Calculations on URb₂O₂I₄ in C2/m, No. 12 with r2SCAN+rVV10 yield an EFG tensor eigenvalue Vzz for Rb of -0.43 ×10²¹ V/m², a η of the EFG at Rb of 0.69, a magnitude of the Rb quadrupole coupling constant of 1.38 MHz, a highest zero-field quadrupole resonance frequency of the Rb nuclei of 0.740 MHz, an EFG tensor eigenvalue Vzz for U of 59.8 ×10²¹ V/m² and a η of the EFG at U of 0.06.

Calculations on Zn₄AuAg₅ in C2/m, No. 12 with DFT (r2SCAN) yield a theoretical bandgap energy of 0.00 eV.

With DFT (r2SCAN), we obtain for Au₅RhMg₆ in Cmmm, No. 65 a lightness (L*) of 90, a redness (a*) of 0.00, a CIELAB yellow-blue coordinate b* of 0.00 and a CIELAB chroma C* of 0.00.

Calculations on CuCeRbBr₆ in P1̄, No. 2 with r2SCAN+rVV10 yield a shortest Cu–Br bond length of 2.50 Å, a shortest Ce–Br bond length of 2.76 Å and a shortest Rb–Br bond length of 3.37 Å.

With DFT (r2SCAN), we obtain for Zr₂AgF₁₁ in Ibam, No. 72 an atomic volume of 14.8 A^3/atom.

With DFT (r2SCAN), we obtain for Sn₃Rh₂Sr₂ in C2/m, No. 12 an absorption cross section per unit volume of a small sphere in water from 400 to 700 nm of 18 μm²/μm³ and an absorption cross section per unit volume of a small sphere in water from 700 to 1350 nm of 8.2 μm²/μm³.

With hybrid DFT (HSE06), we obtain for PuLi₇O₆ in R3, No. 146 a theoretical bandgap energy of 3.06 eV.

With r2SCAN+rVV10, we obtain for Y5Zn2Te2 in Cmce (remark: metallic, and in good metals electrons carry most of the heat) a B/G of 1.86, a longitudinal sound velocity vL of 4.30 km s⁻¹, a S-wave velocity VS of 2.41 km s⁻¹, a mean sound speed of 2.68 km s⁻¹, a characteristic Debye temperature Θ of 268 K and a minimal lattice thermal conductivity (k_min) of 0.57 W m-1 K-1.

With r2SCAN+U+rVV10, we obtain for Rb2MnFeCl6 in Immm a rubidium 4p occupation number per atom of 6.0, an occupied Rb 4p band center relative to the valence band maximum of -9.54 eV, a manganese 3d occupation number per atom of 5.2, an occupied Mn 3d band center relative to the valence band maximum of -3.11 eV, an iron 3d occupation number per atom of 6.2 and an occupied Fe 3d band center relative to the valence band maximum of -3.57 eV.

Calculations on Ca3Mg4In4 in Immm with DFT (r2SCAN) yield a mean Bader atomic volume of calcium of 16.7 Å^3, a mean Bader atomic volume of magnesium of 9.8 Å^3 and a mean Bader atomic volume of indium of 52.0 Å^3.

Calculations on Ga₂CoMgLa in P4/mmm, No. 123 with DFT (r2SCAN) yield a lightness (L*) of 76, a redness (a*) of 0.00, a CIELAB yellow-blue coordinate b* of 1 and a CIELAB chroma C* of 1.

Calculations on Cs2PuBr2Cl4 in I4/mmm with r2SCAN+rVV10 yield an electron effective mass in the ab plane of 29 m₀ and an electron mass parallel to the c-axis of 47 m₀.

With DFT (r2SCAN), we obtain for MgRuCuGa in F-43m an atomic volume of 13.8 A^3/atom.

Calculations on GeOSe in P2₁/c, No. 14 with r2SCAN+rVV10 shifted to the HSE06 gap yield a refractive index n (λ → ∞) of 2.16, a clamped-ion dielectric permittivity ε(∞) of 4.67, an optical constant n at 589 nm of 2.27, a static electronic birefringence of 0.533, a birefringence Δn at 589 nm of 0.640 and an Abbe's number of 14.

Calculations on ZnK₂O₂ in Ibam, No. 72 with DFT (r2SCAN) yield a K0 of 52 GPa.

With DFT (r2SCAN), we obtain for LaRuSn in C2/m a shortest La–Ru bond length of 2.61 Å and a shortest Ru–Sn bond length of 2.68 Å.